{"compound": "Li2RbPSe2S2", "space_group": "No. 42", "method": "HSE", "remark": "doubtful: it includes the strain energy of another functional's geometry", "energy of mixing from Li2RbPS4 and Li2RbPSe4 in the I-42m structure [meV/atom]": 4.796}